DFT results

formula & symmetry & system & functional & remark & E$_{form}$ [eV] \\
\hline
Pb3 S1 Se3 Sn1 & Pmm2 & neutral point defect $\mathrm{v_{Se}}$ (site 3 of 3), 32-atom host supercell, chemical potentials taken from the elemental phases & optPBE-vdW & doubtful: it includes the strain energy of another functional's geometry & 2.14 \\
C3 Hf4 S1 & P6$_{3}$/mmc & neutral point defect $\mathrm{C_{S}}$, 48-atom host supercell, chemical potentials taken from the elemental phases & SCAN+rVV10 & doubtful: it includes the strain energy of another functional's geometry & 2.78 \\
Ta2W3Mo2 & C2/m & neutral Mo-on-Ta antisite, 28-atom cell, from the pure elements & DFT-PBEsol & - & 0.25 \\
In1 Ir1 O4 & I4$_{1}$md & neutral point defect $\mathrm{Ir_{In}}$, 24-atom host supercell, chemical potentials taken from the elemental phases & SevenNet-l3i5 (machine-learned potential) & - & 1.21 \\
Ca1 In9 La2 & P4/mmm & neutral point defect $\mathrm{v_{In}}$ (site 2 of 4), 24-atom host supercell, chemical potentials taken from the elemental phases & MS0 & doubtful: it includes the strain energy of another functional's geometry & 1.47 \\
Al4 Ca1 Mg1 & F$\bar{4}$3m & neutral point defect $\mathrm{Al_{Mg}}$, 48-atom host supercell, chemical potentials taken from the elemental phases & DFT (r2SCAN) & doubtful & 0.80 \\
Ca6 Sn1 Zn5 & Immm & neutral point defect $\mathrm{C_{i}}$, 24-atom host supercell, chemical potentials taken from the elemental phases & hybrid DFT (HSE06) & doubtful: it includes the strain energy of another functional's geometry & 1.30 \\
Al1 Ca2 Ga3 Ir4 & P$\bar{4}$m2 & neutral point defect $\mathrm{v_{Ca}}$, 30-atom host supercell, chemical potentials taken from the elemental phases & hybrid DFT (HSE06) & doubtful: it includes the strain energy of another functional's geometry & 4.24 \\
Na2 Ni1 O4 Sn1 & P2/m & neutral point defect $\mathrm{Na_{Ni}}$, 32-atom host supercell, chemical potentials taken from the elemental phases & DFT (r2SCAN) & - & -0.18 \\
Si1 Ta1 Ti1 & P31m & neutral point defect $\mathrm{Ta_{Ti}}$, 27-atom host supercell, chemical potentials taken from the elemental phases & r2SCAN+SOC & doubtful: it includes the strain energy of another functional's geometry & 0.70 \\
Co2 Cu1 Y5 & Fmmm & neutral point defect $\mathrm{v_{Cu}}$, 32-atom host supercell, chemical potentials taken from the elemental phases & DFT-PBEsol & doubtful: it relaxed to a cell whose proportions differ from the given one's by over 8% & 1.22 \\
C3 Nb1 Ta2 W1 & R3m & neutral point defect $\mathrm{W_{Ta}}$ (3-fold site), 28-atom host supercell, chemical potentials taken from the elemental phases & hybrid DFT (HSE06) & doubtful: it includes the strain energy of another functional's geometry & 1.05 \\
Mo3 Nb1 S4 Se4 & Pmm2 & neutral point defect $\mathrm{Se_{Mo}}$ (site 1 of 3), 24-atom host supercell, chemical potentials taken from the elemental phases & r2SCAN+D3(BJ) & - & 5.69 \\
Pd1 Rh4 Sb3 Sr2 & P$\bar{4}$m2 & neutral point defect $\mathrm{v_{Sb}}$ (4-fold site), 30-atom host supercell, chemical potentials taken from the elemental phases & DFT (r2SCAN) & - & 2.88 \\
Hf1 N3 Zr5 & Cmmm & neutral point defect $\mathrm{v_{Hf}}$, 36-atom host supercell, chemical potentials taken from the elemental phases & DFT (LDA) & doubtful: it includes the strain energy of another functional's geometry & 4.55 \\
Ge1 Pd4 Sn1 Zn2 & P4/mmm & neutral point defect $\mathrm{v_{Zn}}$ (8-fold site), 32-atom host supercell, chemical potentials taken from the elemental phases & DFT (r2SCAN) & - & 0.62 \\